Simulation summary

At the ωB97M(2) with measured sublimation enthalpies level, the reaction RuO4(g) + 4 HCOOH(g) → Ru(s) + 4 CO2(g) + 4 H2O(g) (remark: the same calculation in ωB97M-V missed its lab check) shows a ΔrH(298 K) of -7.90 eV.
At the ωB97M-V with measured sublimation enthalpies level, the reaction Mo(CH2CHCH2)Cp(CO)2(g) + 8 HCOOH(g) → Mo(s) + 18 CO(g) + 13 H2(g) (remark: this method missed its lab check) shows a ΔrH(298 K) of 12.60 eV.
At the ωB97M-V with measured sublimation enthalpies level, the reaction Zn(C2H5)2(g) + 1/2 [RhCl(CO)2]2(g) → Rh(s) + Zn(C2H5)Cl(g) + 1/2 C2H4(g) + 1/2 C2H6(g) + 2 CO(g) (remark: this method missed its lab check) shows a ΔrH(298 K) of -0.49 eV.